Relaxed structures from a DFT study of these cases:
- a 2-atom Mg cluster on bare ZrN(100)
- a single Mg adatom on bare ZrN(100)
- a 3-atom Mg cluster on bare ZrN(100)
- a 4-atom Mg cluster on bare ZrN(100)
- a 5-atom Mg cluster on bare ZrN(100)
- a 6-atom Mg cluster on bare ZrN(100)

They can include metastable forms and reference structures, such as a clean host or a free molecule. Learned potentials proposed many of the starting structures, and made any amorphous part.

A slab (Mg5N52Zr52), relaxed in RPBE with the first 52 atoms held:
109
Lattice="11.6696 0 0 0 11.6696 0 0 0 25.4" pbc="T T F"
N 0 0 2
Zr 2.244 0.449 2
N 4.488 0.898 2
Zr 6.732 1.346 2
N 8.977 1.795 2
Zr 11.221 2.244 2
N 1.795 2.693 2
Zr 4.04 3.142 2
N 6.284 3.591 2
Zr 8.528 4.04 2
N 10.772 4.488 2
Zr 1.346 4.937 2
N 3.591 5.386 2
Zr 5.835 5.835 2
N 8.079 6.284 2
Zr 10.323 6.732 2
N 0.898 7.181 2
Zr 3.142 7.63 2
N 5.386 8.079 2
Zr 7.63 8.528 2
N 9.874 8.977 2
Zr 0.449 9.425 2
N 2.693 9.874 2
Zr 4.937 10.323 2
N 7.181 10.772 2
Zr 9.425 11.221 2
Zr 0 0 4.289
N 2.244 0.449 4.289
Zr 4.488 0.898 4.289
N 6.732 1.346 4.289
Zr 8.977 1.795 4.289
N 11.221 2.244 4.289
Zr 1.795 2.693 4.289
N 4.04 3.142 4.289
Zr 6.284 3.591 4.289
N 8.528 4.04 4.289
Zr 10.772 4.488 4.289
N 1.346 4.937 4.289
Zr 3.591 5.386 4.289
N 5.835 5.835 4.289
Zr 8.079 6.284 4.289
N 10.323 6.732 4.289
Zr 0.898 7.181 4.289
N 3.142 7.63 4.289
Zr 5.386 8.079 4.289
N 7.63 8.528 4.289
Zr 9.874 8.977 4.289
N 0.449 9.425 4.289
Zr 2.693 9.874 4.289
N 4.937 10.323 4.289
Zr 7.181 10.772 4.289
N 9.425 11.221 4.289
N 0 0 6.636
Zr 6.737 1.338 6.615
Zr 4.031 3.135 6.61
N 6.285 3.588 6.633
Zr 8.538 4.029 6.606
Zr 1.342 4.929 6.609
N 3.59 5.391 6.637
Zr 5.836 5.842 6.605
N 8.081 6.285 6.64
Zr 10.326 6.734 6.609
Zr 3.138 7.642 6.607
Zr 7.633 8.541 6.607
Zr 2.247 0.45 6.658
N 4.489 0.897 6.658
N 8.979 1.795 6.676
Zr 11.221 2.243 6.668
N 1.791 2.691 6.678
N 10.774 4.485 6.682
N 0.898 7.181 6.675
N 5.388 8.084 6.673
N 9.874 8.976 6.673
Zr 0.449 9.426 6.666
N 2.692 9.873 6.664
Zr 4.941 10.329 6.684
N 7.18 10.771 6.671
Zr 9.414 11.219 6.673
Zr 6.281 3.611 8.824
Zr 3.599 5.393 8.83
Zr 8.073 6.274 8.828
N 2.253 0.451 8.905
Zr 4.513 0.948 8.911
N 6.729 1.387 8.94
Zr 8.945 1.821 8.948
N 11.232 2.234 8.931
Zr 1.819 2.736 8.943
Zr 10.762 4.511 8.906
Zr 0.905 7.147 8.896
N 3.153 7.604 8.945
Zr 5.397 8.048 8.891
N 7.633 8.499 8.925
Zr 9.857 8.937 8.934
N 0.445 9.423 8.935
Zr 2.704 9.842 8.935
Zr 7.173 10.765 8.943
N 9.417 11.216 8.941
Zr -0.001 11.665 8.89
N 4.052 3.169 8.972
N 8.511 4.056 8.959
N 1.359 4.955 8.978
N 5.837 5.841 9.002
N 10.309 6.709 8.974
N 4.925 10.324 8.978
Mg 2.252 0.436 11.173
Mg 11.238 2.118 11.194
Mg 0.395 9.529 11.193
Mg 4.984 10.502 11.23
Mg 9.408 11.22 11.208

A slab (Mg5N52Zr52), relaxed in PBEsol with the first 52 atoms held:
109
Lattice="11.6696 0 0 0 11.6696 0 0 0 25.4" pbc="T T F"
N 0 0 2
Zr 2.244 0.449 2
N 4.488 0.898 2
Zr 6.732 1.346 2
N 8.977 1.795 2
Zr 11.221 2.244 2
N 1.795 2.693 2
Zr 4.04 3.142 2
N 6.284 3.591 2
Zr 8.528 4.04 2
N 10.772 4.488 2
Zr 1.346 4.937 2
N 3.591 5.386 2
Zr 5.835 5.835 2
N 8.079 6.284 2
Zr 10.323 6.732 2
N 0.898 7.181 2
Zr 3.142 7.63 2
N 5.386 8.079 2
Zr 7.63 8.528 2
N 9.874 8.977 2
Zr 0.449 9.425 2
N 2.693 9.874 2
Zr 4.937 10.323 2
N 7.181 10.772 2
Zr 9.425 11.221 2
Zr 0 0 4.289
N 2.244 0.449 4.289
Zr 4.488 0.898 4.289
N 6.732 1.346 4.289
Zr 8.977 1.795 4.289
N 11.221 2.244 4.289
Zr 1.795 2.693 4.289
N 4.04 3.142 4.289
Zr 6.284 3.591 4.289
N 8.528 4.04 4.289
Zr 10.772 4.488 4.289
N 1.346 4.937 4.289
Zr 3.591 5.386 4.289
N 5.835 5.835 4.289
Zr 8.079 6.284 4.289
N 10.323 6.732 4.289
Zr 0.898 7.181 4.289
N 3.142 7.63 4.289
Zr 5.386 8.079 4.289
N 7.63 8.528 4.289
Zr 9.874 8.977 4.289
N 0.449 9.425 4.289
Zr 2.693 9.874 4.289
N 4.937 10.323 4.289
Zr 7.181 10.772 4.289
N 9.425 11.221 4.289
Zr 4.031 3.135 6.55
Zr 8.538 4.03 6.546
Zr 1.343 4.929 6.548
Zr 5.836 5.841 6.545
Zr 10.325 6.735 6.548
Zr 3.138 7.642 6.547
Zr 7.632 8.541 6.547
N 0 0 6.57
Zr 2.247 0.45 6.592
N 4.49 0.897 6.592
Zr 6.738 1.337 6.553
N 8.979 1.797 6.607
Zr 11.221 2.244 6.601
N 1.793 2.691 6.608
N 6.285 3.588 6.578
N 10.774 4.487 6.612
N 3.59 5.391 6.58
N 8.08 6.285 6.583
N 0.897 7.18 6.607
N 5.386 8.082 6.606
N 9.873 8.976 6.604
Zr 0.449 9.425 6.599
N 2.692 9.873 6.595
Zr 4.941 10.328 6.613
N 7.18 10.772 6.602
Zr 9.414 11.22 6.604
Zr 6.282 3.608 8.726
Zr 3.598 5.393 8.73
Zr 8.073 6.276 8.73
N 2.254 0.452 8.805
Zr 4.514 0.948 8.791
N 6.728 1.389 8.832
Zr 8.944 1.821 8.82
N 11.231 2.238 8.831
Zr 1.819 2.736 8.814
N 8.51 4.057 8.848
Zr 10.762 4.513 8.787
Zr 0.905 7.146 8.78
N 3.153 7.601 8.835
Zr 5.395 8.048 8.777
N 7.632 8.498 8.821
Zr 9.855 8.937 8.809
N 0.445 9.418 8.834
Zr 2.704 9.843 8.809
Zr 7.173 10.766 8.814
N 9.416 11.216 8.837
Zr 11.668 11.665 8.774
N 4.053 3.17 8.858
N 1.359 4.956 8.861
N 5.837 5.841 8.881
N 10.308 6.709 8.859
N 4.924 10.323 8.871
Mg 2.248 0.432 10.999
Mg 11.246 2.099 11.019
Mg 0.396 9.548 11.016
Mg 9.42 11.224 11.032
Mg 4.967 10.505 11.05

A slab (Mg5N52Zr52), relaxed in RPBE with the first 52 atoms held:
109
Lattice="11.6696 0 0 0 11.6696 0 0 0 25.4" pbc="T T F"
N 0 0 2
Zr 2.244 0.449 2
N 4.488 0.898 2
Zr 6.732 1.346 2
N 8.977 1.795 2
Zr 11.221 2.244 2
N 1.795 2.693 2
Zr 4.04 3.142 2
N 6.284 3.591 2
Zr 8.528 4.04 2
N 10.772 4.488 2
Zr 1.346 4.937 2
N 3.591 5.386 2
Zr 5.835 5.835 2
N 8.079 6.284 2
Zr 10.323 6.732 2
N 0.898 7.181 2
Zr 3.142 7.63 2
N 5.386 8.079 2
Zr 7.63 8.528 2
N 9.874 8.977 2
Zr 0.449 9.425 2
N 2.693 9.874 2
Zr 4.937 10.323 2
N 7.181 10.772 2
Zr 9.425 11.221 2
Zr 0 0 4.289
N 2.244 0.449 4.289
Zr 4.488 0.898 4.289
N 6.732 1.346 4.289
Zr 8.977 1.795 4.289
N 11.221 2.244 4.289
Zr 1.795 2.693 4.289
N 4.04 3.142 4.289
Zr 6.284 3.591 4.289
N 8.528 4.04 4.289
Zr 10.772 4.488 4.289
N 1.346 4.937 4.289
Zr 3.591 5.386 4.289
N 5.835 5.835 4.289
Zr 8.079 6.284 4.289
N 10.323 6.732 4.289
Zr 0.898 7.181 4.289
N 3.142 7.63 4.289
Zr 5.386 8.079 4.289
N 7.63 8.528 4.289
Zr 9.874 8.977 4.289
N 0.449 9.425 4.289
Zr 2.693 9.874 4.289
N 4.937 10.323 4.289
Zr 7.181 10.772 4.289
N 9.425 11.221 4.289
Zr 2.238 0.45 6.611
N 8.977 1.795 6.619
Zr 4.046 3.14 6.611
Zr 1.335 4.931 6.611
N 3.587 5.383 6.636
Zr 5.841 5.824 6.611
Zr 10.322 6.726 6.611
N 0.895 7.185 6.636
Zr 3.142 7.63 6.613
N 5.389 8.076 6.636
Zr 7.632 8.534 6.611
Zr 0.443 9.437 6.611
N 2.696 9.877 6.636
Zr 4.948 10.329 6.611
N 11.668 0.001 6.675
N 4.49 0.899 6.68
Zr 6.736 1.348 6.663
Zr 11.217 2.243 6.663
N 1.793 2.692 6.681
N 6.285 3.589 6.675
Zr 8.529 4.036 6.663
N 10.771 4.487 6.675
N 8.081 6.282 6.68
N 9.873 8.979 6.68
N 7.183 10.773 6.675
Zr 9.424 11.225 6.663
Zr 3.583 5.398 8.83
Zr 0.91 7.189 8.83
Zr 5.374 8.071 8.83
Zr 2.701 9.862 8.83
Zr 4.463 0.886 8.899
N 6.728 1.345 8.928
Zr 8.977 1.795 8.88
N 11.225 2.246 8.928
Zr 1.82 2.705 8.899
Zr 6.25 3.613 8.943
N 8.526 4.043 8.928
Zr 10.794 4.522 8.943
Zr 8.067 6.308 8.899
Zr 9.886 8.952 8.899
Zr 7.159 10.738 8.943
N 9.427 11.217 8.928
Zr 0.034 11.648 8.943
N 2.263 0.436 8.976
N 4.021 3.155 8.976
N 1.36 4.957 8.965
N 5.814 5.849 8.965
N 10.336 6.751 8.976
N 3.142 7.63 8.999
N 7.617 8.509 8.976
N 0.469 9.412 8.965
N 4.923 10.303 8.965
Mg 6.856 1.363 11.216
Mg 11.097 2.228 11.216
Mg 8.544 3.916 11.216
Mg 9.409 11.345 11.216
Mg 8.976 1.796 13.614

A slab (Mg5N52Zr52), relaxed in PBEsol with the first 52 atoms held:
109
Lattice="11.6696 0 0 0 11.6696 0 0 0 25.4" pbc="T T F"
N 0 0 2
Zr 2.244 0.449 2
N 4.488 0.898 2
Zr 6.732 1.346 2
N 8.977 1.795 2
Zr 11.221 2.244 2
N 1.795 2.693 2
Zr 4.04 3.142 2
N 6.284 3.591 2
Zr 8.528 4.04 2
N 10.772 4.488 2
Zr 1.346 4.937 2
N 3.591 5.386 2
Zr 5.835 5.835 2
N 8.079 6.284 2
Zr 10.323 6.732 2
N 0.898 7.181 2
Zr 3.142 7.63 2
N 5.386 8.079 2
Zr 7.63 8.528 2
N 9.874 8.977 2
Zr 0.449 9.425 2
N 2.693 9.874 2
Zr 4.937 10.323 2
N 7.181 10.772 2
Zr 9.425 11.221 2
Zr 0 0 4.289
N 2.244 0.449 4.289
Zr 4.488 0.898 4.289
N 6.732 1.346 4.289
Zr 8.977 1.795 4.289
N 11.221 2.244 4.289
Zr 1.795 2.693 4.289
N 4.04 3.142 4.289
Zr 6.284 3.591 4.289
N 8.528 4.04 4.289
Zr 10.772 4.488 4.289
N 1.346 4.937 4.289
Zr 3.591 5.386 4.289
N 5.835 5.835 4.289
Zr 8.079 6.284 4.289
N 10.323 6.732 4.289
Zr 0.898 7.181 4.289
N 3.142 7.63 4.289
Zr 5.386 8.079 4.289
N 7.63 8.528 4.289
Zr 9.874 8.977 4.289
N 0.449 9.425 4.289
Zr 2.693 9.874 4.289
N 4.937 10.323 4.289
Zr 7.181 10.772 4.289
N 9.425 11.221 4.289
Zr 2.237 0.449 6.549
Zr 4.047 3.142 6.549
Zr 1.336 4.932 6.55
Zr 10.323 6.725 6.549
Zr 7.63 8.535 6.549
Zr 0.443 9.436 6.55
N -0.001 0 6.609
N 4.489 0.899 6.612
Zr 6.737 1.348 6.597
N 8.977 1.795 6.554
Zr 11.216 2.243 6.597
N 1.795 2.691 6.612
N 6.285 3.59 6.609
Zr 8.53 4.035 6.597
N 10.772 4.487 6.609
N 3.587 5.384 6.579
Zr 5.84 5.824 6.55
N 8.081 6.283 6.612
N 0.896 7.184 6.579
Zr 3.142 7.63 6.551
N 5.388 8.076 6.579
N 9.873 8.977 6.612
N 2.696 9.876 6.579
Zr 4.948 10.329 6.55
N 7.182 10.773 6.609
Zr 9.424 11.225 6.597
Zr 3.583 5.397 8.729
Zr 0.908 7.189 8.729
Zr 5.375 8.071 8.729
Zr 2.701 9.864 8.729
Zr 4.461 0.886 8.78
N 6.723 1.344 8.829
Zr 8.977 1.796 8.758
N 11.23 2.246 8.829
Zr 1.822 2.705 8.78
Zr 6.248 3.614 8.819
N 8.526 4.049 8.829
Zr 10.795 4.524 8.819
Zr 8.067 6.311 8.78
Zr 9.886 8.95 8.78
Zr 7.158 10.736 8.819
N 9.428 11.212 8.829
Zr 0.036 11.647 8.819
N 2.263 0.436 8.859
N 4.02 3.155 8.859
N 1.361 4.958 8.852
N 5.814 5.849 8.852
N 10.336 6.752 8.859
N 3.142 7.63 8.875
N 7.617 8.509 8.859
N 0.469 9.411 8.852
N 4.923 10.303 8.852
Mg 6.882 1.371 11.027
Mg 11.072 2.22 11.027
Mg 8.552 3.89 11.027
Mg 9.401 11.37 11.027
Mg 8.976 1.795 13.355

A slab (Mg6N52Zr52), relaxed in r2SCAN+rVV10 with the first 52 atoms held:
110
Lattice="11.6696 0 0 0 11.6696 0 0 0 25.4" pbc="T T F"
N 0 0 2
Zr 2.244 0.449 2
N 4.488 0.898 2
Zr 6.732 1.346 2
N 8.977 1.795 2
Zr 11.221 2.244 2
N 1.795 2.693 2
Zr 4.04 3.142 2
N 6.284 3.591 2
Zr 8.528 4.04 2
N 10.772 4.488 2
Zr 1.346 4.937 2
N 3.591 5.386 2
Zr 5.835 5.835 2
N 8.079 6.284 2
Zr 10.323 6.732 2
N 0.898 7.181 2
Zr 3.142 7.63 2
N 5.386 8.079 2
Zr 7.63 8.528 2
N 9.874 8.977 2
Zr 0.449 9.425 2
N 2.693 9.874 2
Zr 4.937 10.323 2
N 7.181 10.772 2
Zr 9.425 11.221 2
Zr 0 0 4.289
N 2.244 0.449 4.289
Zr 4.488 0.898 4.289
N 6.732 1.346 4.289
Zr 8.977 1.795 4.289
N 11.221 2.244 4.289
Zr 1.795 2.693 4.289
N 4.04 3.142 4.289
Zr 6.284 3.591 4.289
N 8.528 4.04 4.289
Zr 10.772 4.488 4.289
N 1.346 4.937 4.289
Zr 3.591 5.386 4.289
N 5.835 5.835 4.289
Zr 8.079 6.284 4.289
N 10.323 6.732 4.289
Zr 0.898 7.181 4.289
N 3.142 7.63 4.289
Zr 5.386 8.079 4.289
N 7.63 8.528 4.289
Zr 9.874 8.977 4.289
N 0.449 9.425 4.289
Zr 2.693 9.874 4.289
N 4.937 10.323 4.289
Zr 7.181 10.772 4.289
N 9.425 11.221 4.289
Zr 2.247 0.45 6.621
N 4.49 0.898 6.608
Zr 6.738 1.342 6.613
N 8.977 1.799 6.65
Zr 11.221 2.244 6.574
N 1.795 2.689 6.65
Zr 4.034 3.147 6.613
N 6.282 3.591 6.608
Zr 8.525 4.038 6.621
Zr 1.347 4.927 6.565
N 3.592 5.389 6.648
Zr 5.835 5.848 6.629
Zr 10.309 6.72 6.566
N 0.895 7.181 6.621
Zr 3.151 7.635 6.572
Zr 7.62 8.523 6.572
N 9.877 8.977 6.62
Zr 0.463 9.438 6.566
Zr 4.937 10.31 6.629
N 7.18 10.769 6.648
Zr 9.425 11.231 6.565
N 0.006 0.003 6.653
N 10.766 4.485 6.653
N 8.077 6.282 6.651
N 5.386 8.079 6.65
N 2.695 9.876 6.651
N 2.261 0.457 8.844
Zr 4.498 0.893 8.846
N 6.745 1.337 8.83
N 4.027 3.151 8.831
Zr 6.274 3.595 8.846
N 8.511 4.031 8.845
Zr 0.883 7.184 8.779
Zr 9.889 8.974 8.779
Zr 9.013 1.781 8.891
N 11.221 2.244 8.861
Zr 1.759 2.708 8.891
Zr 10.786 4.498 8.855
N 1.318 4.951 8.895
Zr 3.548 5.413 8.879
N 5.824 5.83 8.866
Zr 8.101 6.308 8.901
N 10.333 6.753 8.875
N 3.107 7.629 8.858
Zr 5.386 8.079 8.885
N 7.665 8.529 8.858
N 0.439 9.405 8.875
Zr 2.671 9.851 8.901
N 4.948 10.328 8.865
Zr 7.223 10.745 8.879
N 9.454 11.207 8.895
Zr 11.656 11.66 8.855
Mg 2.347 0.48 11.07
Mg 6.729 1.346 11.052
Mg 4.043 3.14 11.053
Mg 8.425 4.007 11.07
Mg 5.828 5.789 11.084
Mg 4.944 10.37 11.082

A slab (Mg6N52Zr52, net moment 0.4 μB), relaxed in r2SCAN+rVV10 with the first 52 atoms held:
110
Lattice="11.6696 0 0 0 11.6696 0 0 0 25.4" pbc="T T F"
N 0 0 2
Zr 2.244 0.449 2
N 4.488 0.898 2
Zr 6.732 1.346 2
N 8.977 1.795 2
Zr 11.221 2.244 2
N 1.795 2.693 2
Zr 4.04 3.142 2
N 6.284 3.591 2
Zr 8.528 4.04 2
N 10.772 4.488 2
Zr 1.346 4.937 2
N 3.591 5.386 2
Zr 5.835 5.835 2
N 8.079 6.284 2
Zr 10.323 6.732 2
N 0.898 7.181 2
Zr 3.142 7.63 2
N 5.386 8.079 2
Zr 7.63 8.528 2
N 9.874 8.977 2
Zr 0.449 9.425 2
N 2.693 9.874 2
Zr 4.937 10.323 2
N 7.181 10.772 2
Zr 9.425 11.221 2
Zr 0 0 4.289
N 2.244 0.449 4.289
Zr 4.488 0.898 4.289
N 6.732 1.346 4.289
Zr 8.977 1.795 4.289
N 11.221 2.244 4.289
Zr 1.795 2.693 4.289
N 4.04 3.142 4.289
Zr 6.284 3.591 4.289
N 8.528 4.04 4.289
Zr 10.772 4.488 4.289
N 1.346 4.937 4.289
Zr 3.591 5.386 4.289
N 5.835 5.835 4.289
Zr 8.079 6.284 4.289
N 10.323 6.732 4.289
Zr 0.898 7.181 4.289
N 3.142 7.63 4.289
Zr 5.386 8.079 4.289
N 7.63 8.528 4.289
Zr 9.874 8.977 4.289
N 0.449 9.425 4.289
Zr 2.693 9.874 4.289
N 4.937 10.323 4.289
Zr 7.181 10.772 4.289
N 9.425 11.221 4.289
N 0 0.002 6.631
Zr 2.244 0.448 6.612
N 4.488 0.897 6.601
Zr 6.742 1.347 6.626
N 8.978 1.796 6.639
Zr 11.217 2.239 6.639
N 1.796 2.693 6.631
Zr 4.042 3.137 6.621
N 6.285 3.591 6.643
Zr 8.525 4.026 6.566
N 10.771 4.483 6.647
Zr 1.35 4.924 6.566
N 3.591 5.385 6.643
Zr 5.831 5.833 6.569
N 8.076 6.282 6.619
Zr 10.323 6.724 6.568
N 0.9 7.176 6.615
Zr 3.146 7.637 6.569
N 5.383 8.083 6.645
Zr 7.619 8.539 6.566
N 9.873 8.979 6.612
Zr 0.458 9.434 6.571
N 2.697 9.877 6.647
Zr 4.935 10.328 6.621
N 7.18 10.772 6.646
Zr 9.421 11.231 6.574
N 2.233 0.443 8.832
N 8.523 4.068 8.841
Zr 10.762 4.517 8.846
Zr 3.584 5.416 8.838
Zr 8.084 6.292 8.779
Zr 0.889 7.176 8.78
Zr 5.395 8.059 8.842
Zr 9.876 8.959 8.775
Zr 4.492 0.904 8.851
N 6.748 1.35 8.872
Zr 8.982 1.802 8.881
N 11.234 2.243 8.89
Zr 1.788 2.719 8.876
N 4.04 3.157 8.866
Zr 6.299 3.625 8.877
N 1.339 4.963 8.855
N 5.849 5.856 8.889
N 10.321 6.726 8.922
N 3.129 7.613 8.892
N 7.645 8.514 8.88
N 0.437 9.401 8.893
Zr 2.672 9.836 8.88
N 4.932 10.319 8.863
Zr 7.207 10.75 8.884
N 9.427 11.179 8.854
Zr 11.649 11.623 8.864
Mg 2.256 0.491 11.094
Mg 6.698 1.343 11.123
Mg 11.196 2.092 11.095
Mg 4.082 3.018 11.104
Mg 4.899 10.479 11.102
Mg 4.496 0.919 13.373

A slab (Mg6N52Zr52), relaxed in RPBE with the first 52 atoms held:
110
Lattice="11.6696 0 0 0 11.6696 0 0 0 25.4" pbc="T T F"
N 0 0 2
Zr 2.244 0.449 2
N 4.488 0.898 2
Zr 6.732 1.346 2
N 8.977 1.795 2
Zr 11.221 2.244 2
N 1.795 2.693 2
Zr 4.04 3.142 2
N 6.284 3.591 2
Zr 8.528 4.04 2
N 10.772 4.488 2
Zr 1.346 4.937 2
N 3.591 5.386 2
Zr 5.835 5.835 2
N 8.079 6.284 2
Zr 10.323 6.732 2
N 0.898 7.181 2
Zr 3.142 7.63 2
N 5.386 8.079 2
Zr 7.63 8.528 2
N 9.874 8.977 2
Zr 0.449 9.425 2
N 2.693 9.874 2
Zr 4.937 10.323 2
N 7.181 10.772 2
Zr 9.425 11.221 2
Zr 0 0 4.289
N 2.244 0.449 4.289
Zr 4.488 0.898 4.289
N 6.732 1.346 4.289
Zr 8.977 1.795 4.289
N 11.221 2.244 4.289
Zr 1.795 2.693 4.289
N 4.04 3.142 4.289
Zr 6.284 3.591 4.289
N 8.528 4.04 4.289
Zr 10.772 4.488 4.289
N 1.346 4.937 4.289
Zr 3.591 5.386 4.289
N 5.835 5.835 4.289
Zr 8.079 6.284 4.289
N 10.323 6.732 4.289
Zr 0.898 7.181 4.289
N 3.142 7.63 4.289
Zr 5.386 8.079 4.289
N 7.63 8.528 4.289
Zr 9.874 8.977 4.289
N 0.449 9.425 4.289
Zr 2.693 9.874 4.289
N 4.937 10.323 4.289
Zr 7.181 10.772 4.289
N 9.425 11.221 4.289
N 4.49 0.898 6.638
Zr 11.221 2.244 6.614
N 6.282 3.591 6.638
Zr 1.348 4.929 6.605
Zr 10.312 6.723 6.606
N 0.896 7.182 6.641
Zr 3.15 7.635 6.612
Zr 7.622 8.524 6.612
N 9.876 8.976 6.641
Zr 0.46 9.435 6.606
Zr 9.424 11.229 6.605
N 0.005 0.003 6.676
Zr 2.248 0.45 6.662
Zr 6.737 1.343 6.653
N 8.977 1.799 6.673
N 1.795 2.69 6.673
Zr 4.035 3.146 6.652
Zr 8.524 4.039 6.663
N 10.767 4.486 6.676
N 3.591 5.389 6.671
Zr 5.835 5.846 6.67
N 8.077 6.282 6.673
N 5.386 8.079 6.678
N 2.695 9.876 6.674
Zr 4.937 10.313 6.671
N 7.18 10.769 6.671
Zr 0.884 7.184 8.827
Zr 9.888 8.974 8.827
N 2.257 0.457 8.927
Zr 4.497 0.894 8.893
N 6.742 1.339 8.908
Zr 9.011 1.78 8.938
N 11.221 2.244 8.948
Zr 1.761 2.708 8.938
N 4.03 3.15 8.907
Zr 6.275 3.595 8.893
N 8.515 4.032 8.928
Zr 10.787 4.498 8.899
Zr 3.551 5.413 8.926
N 5.825 5.831 8.944
Zr 8.1 6.306 8.947
N 3.109 7.629 8.941
Zr 5.386 8.079 8.938
N 7.663 8.528 8.941
Zr 2.672 9.852 8.947
N 4.947 10.327 8.946
Zr 7.221 10.745 8.926
Zr 11.654 11.66 8.9
N 1.321 4.951 8.98
N 10.332 6.751 8.96
N 0.44 9.407 8.96
N 9.451 11.207 8.98
Mg 2.357 0.485 11.209
Mg 6.728 1.339 11.182
Mg 4.045 3.152 11.182
Mg 8.414 4.007 11.21
Mg 5.822 5.797 11.229
Mg 4.95 10.362 11.23

A slab (Mg6N52Zr52), relaxed in PBEsol with the first 52 atoms held:
110
Lattice="11.6696 0 0 0 11.6696 0 0 0 25.4" pbc="T T F"
N 0 0 2
Zr 2.244 0.449 2
N 4.488 0.898 2
Zr 6.732 1.346 2
N 8.977 1.795 2
Zr 11.221 2.244 2
N 1.795 2.693 2
Zr 4.04 3.142 2
N 6.284 3.591 2
Zr 8.528 4.04 2
N 10.772 4.488 2
Zr 1.346 4.937 2
N 3.591 5.386 2
Zr 5.835 5.835 2
N 8.079 6.284 2
Zr 10.323 6.732 2
N 0.898 7.181 2
Zr 3.142 7.63 2
N 5.386 8.079 2
Zr 7.63 8.528 2
N 9.874 8.977 2
Zr 0.449 9.425 2
N 2.693 9.874 2
Zr 4.937 10.323 2
N 7.181 10.772 2
Zr 9.425 11.221 2
Zr 0 0 4.289
N 2.244 0.449 4.289
Zr 4.488 0.898 4.289
N 6.732 1.346 4.289
Zr 8.977 1.795 4.289
N 11.221 2.244 4.289
Zr 1.795 2.693 4.289
N 4.04 3.142 4.289
Zr 6.284 3.591 4.289
N 8.528 4.04 4.289
Zr 10.772 4.488 4.289
N 1.346 4.937 4.289
Zr 3.591 5.386 4.289
N 5.835 5.835 4.289
Zr 8.079 6.284 4.289
N 10.323 6.732 4.289
Zr 0.898 7.181 4.289
N 3.142 7.63 4.289
Zr 5.386 8.079 4.289
N 7.63 8.528 4.289
Zr 9.874 8.977 4.289
N 0.449 9.425 4.289
Zr 2.693 9.874 4.289
N 4.937 10.323 4.289
Zr 7.181 10.772 4.289
N 9.425 11.221 4.289
Zr 1.348 4.929 6.546
Zr 10.312 6.722 6.547
Zr 0.46 9.436 6.547
Zr 9.424 11.228 6.546
N 0.004 0.002 6.612
Zr 2.247 0.45 6.594
N 4.49 0.897 6.574
Zr 6.737 1.343 6.588
N 8.977 1.798 6.61
Zr 11.221 2.244 6.554
N 1.794 2.691 6.61
Zr 4.035 3.146 6.588
N 6.282 3.591 6.574
Zr 8.525 4.039 6.594
N 10.768 4.486 6.612
N 3.591 5.389 6.608
Zr 5.836 5.845 6.6
N 8.078 6.282 6.612
N 0.895 7.182 6.585
Zr 3.15 7.635 6.551
N 5.386 8.079 6.613
Zr 7.622 8.523 6.551
N 9.877 8.976 6.585
N 2.694 9.876 6.612
Zr 4.936 10.313 6.6
N 7.181 10.769 6.608
Zr 0.884 7.184 8.731
Zr 9.887 8.974 8.731
N 2.255 0.456 8.821
Zr 4.498 0.894 8.777
N 6.743 1.338 8.806
Zr 9.013 1.779 8.819
N 11.221 2.244 8.837
Zr 1.759 2.709 8.819
N 4.029 3.15 8.806
Zr 6.274 3.595 8.777
N 8.517 4.033 8.821
Zr 10.789 4.496 8.788
Zr 3.549 5.414 8.809
N 5.825 5.833 8.835
Zr 8.101 6.309 8.826
N 10.333 6.751 8.846
N 3.108 7.629 8.83
Zr 5.386 8.079 8.816
N 7.664 8.529 8.83
N 0.439 9.407 8.846
Zr 2.671 9.849 8.826
N 4.947 10.325 8.835
Zr 7.223 10.744 8.809
Zr 11.652 11.662 8.788
N 1.32 4.951 8.861
N 9.452 11.207 8.861
Mg 2.372 0.491 11.025
Mg 6.723 1.342 11.005
Mg 4.048 3.146 11.005
Mg 8.4 3.998 11.025
Mg 5.825 5.783 11.036
Mg 4.947 10.375 11.036
